DD-RSH-CAM with spin-orbit coupling predicts that Hg₃BeTe₄ in No. 215 has a computed smallest vertical gap relative to the band gap Eg, both from DD-RSH-CAM of 0.00 eV.

r2SCAN predicts that NaRuAs in No. 129 has a magnetization M of 0.00 μ_B/atom.

r²SCAN+rVV10, with faces that a learned potential relaxed and DFT didn't gives K₆OTe₂ in No. 164 a formation energy of a 5 nm nanoparticle from MLIP-relaxed slabs (no DFT relaxation) of -1.158 eV/atom.

PBEsol predicts that Pd₇Se₂ in No. 14 has a bulk modulus B of 165 GPa.

PET-MAD, on structures that it relaxed and DFT didn't gives the (103) DyPd₂P₂ surface in No. 139 (remark: on (103), nearest to Dy and P) a machine-learned force field (MLFF) energy of side-by-side CH₄ dissociation products at MLFF-optimized geometries of 1.14 eV.

the study of doping limits (r²SCAN+rVV10, against HSE06's band edges) predicts that AgCd₂InS₄ in No. 8 has an n-type Fermi-level pinning position below the conduction band edge of 0.28 eV and a p-type doping limit above the VBM of 0.43 eV.

r2SCAN gives YNi₄Pt in No. 65 a volumetric mass density of 10.14 g/cm3, an E_hull (compound itself excluded from the hull) of -20 meV atom⁻¹, a cohesive energy Ec of 5.21 eV/atom and a Fermi-level density of states of 0.70 per eV per atom.

G₀W₀@r²SCAN (with r²SCAN's spin-orbit coupling added) gives Mg₂ZnO₃ in No. 164 a computed minimum direct gap minus fundamental gap from G0W0 with spin-orbit coupling of 0.12 eV.

r2SCAN predicts that Pt₈Ge in No. 139 (remark: with most of the surface rearranged) has a Wulff shape elongation of 1, a Wulff shape flatness of 1.02, an area fraction of the dominant facet family in the Wulff shape of 26.9 %, an area-averaged γ of the equilibrium crystal shape (ECS) of 1.57 J/m^2, a nanoparticle formation energy (size 5 nm) of 0.094 eV/atom and a sphericity of the Wulff shape of 0.97.

r2SCAN predicts that the (11-20) Y₂Pt₃Cu surface in No. 166 has a surface formation energy of 1.54 J/m^2.

vdW-DF3-opt2 gives Ca₃Cu₂Pb₂P₄ in No. 164 a formation energy of -0.75 eV/atom.

r2SCAN predicts that the (111) Co₇Si₁₆Sb surface in No. 225 (no spin) has a surface formation energy of 1.12 J/m^2.

HSE06 gives Cu2B2SeS3 in C2 a computed Eg^dir of 2.57 eV and a computed band gap in the presence of spin-orbit coupling of 2.56 eV.

HSE06 gives ordered Cd₀.₂₅Zn₀.₇₅Se in No. 215 a formation energy of -0.83 eV/atom.

rev-vdW-DF2 predicts that NaTbSe2 in R-3m has a volume of 25.5 Å^3/atom.

HSE06 gives Ag₂HgGeSeS₃ in No. 7 a computed Eg^dir of 1.44 eV and a computed band gap in the presence of spin-orbit coupling of 1.42 eV.

r2SCAN gives Ho₂CdS₄ in No. 227 a bulk modulus B of 70 GPa.

r²SCANh gives Mg16HfSn7Ge8P32 in I-4 a computed energy gap of 2.09 eV.

r²SCAN+rVV10 predicts that the (110) Mg₂SnSiAs₄ surface in No. 82 has a surface formation energy of 0.81 J/m^2.

the study of a defect (r²SCAN, against HSE06's band edges) gives Ag on the Ca site in Ca₄Ta₆O₁₉ in No. 197 an E_form (mid-gap Fermi level, growth conditions favoring the defect) of 1.28 eV.

r²SCAN+rVV10 gives scheelite-type LaAsO₄ a bulk modulus B of 143 GPa.

r²SCAN+U+rVV10 gives perovskite SmVO₃ a bulk modulus B of 203 GPa.

r²SCAN+rVV10 gives the (11-20) InSb₃O₆ surface in No. 148 an ionization potential (semilocal DFT) of 5.67 eV and a depth of the conduction band minimum below the vacuum level in semilocal DFT of 3.02 eV.

r2SCAN gives Hf at infinite dilution in Zr₂TiN in No. 71 a solution energy of Hf relative to its pure element of 0.03 eV, an enthalpy of solution of Hf at saturation of 0.11 eV and a ΔV per Hf atom of -1.4 Å³.

band alignment (HSE06, as a correction to r²SCAN+rVV10) gives the (001) scheelite HfGeO₄ surface a lowest energy barrier for charge injection from rutile-phase TiO₂ with the HSE06 hybrid functional of 0.53 eV, a HSE06 hole injection barrier from rutile TiO₂ of 0.53 eV and a CBO with respect to rutile TiO₂ (HSE06, lowest-energy surface) of 2.33 eV.

r2SCAN predicts that an interstitial Be atom in NiGe₂ in No. 64 (remark: with one Ni atom pushed out of its site) has a V(host + one Be atom) − V(host) of 12.2 Å³.

Measurements on AgGaGe2Se6 (orthorhombic γ-phase, Fdd2) find a density of 4.9592 g/cm³ (calculated from X-ray cell). r²SCAN+rVV10 gives AgGaGe₂Se₆ in No. 9 a volumetric mass density of 5.02 g/cm3, an E_hull (compound itself excluded from the hull) of 18 meV atom⁻¹ and a cohesive energy Ec of 3.43 eV/atom.

r2SCAN predicts that rock-salt MgSe in Fm-3m has a volume of 20.4 Å^3/atom.

RPBE gives TiAsTe in No. 71 a hydrogen adsorption energy calculated with the RPBE functional of 0.74 eV, a *OH adsorption energy ΔE from RPBE of 0.35 eV and a difference in adsorption energy (H minus OH) calculated with the RPBE functional of 0.38 eV.

PBEsol gives Ca₃Ir₄Ge₄ in No. 217 a volumetric mass density of 9.08 g/cm3 and a Fermi-level density of states of 0.64 per eV per atom.

r2SCAN predicts that the (113) SrMg₆In₂ surface in No. 123 has a surface formation energy of 0.70 J/m^2.

HSEsol gives Mg₈Ga₁₆OTe₁₅Se₁₆ in No. 1 a magnetization M of 0.00 μ_B/atom.